We ran PBEsol ΔSCF on r2SCAN+rVV10 geometries on a surface Al atom (bonded to 5 O; 1.4 Å below the adsorbate-free surface's top heavy atom) beside reacted Ta(NMe2)5 (split into C8H24N4Ta (on Al and O) and C2H6N (on Al)) on clean α-Al2O3(0001) surface (coverage 0.73 per nm²) (remark: its lab check passed, but had no case like this; other products may be lower) and found that its core-level Al 2p3/2 binding-energy shift (relative to the substrate's own line) is -0.07 eV.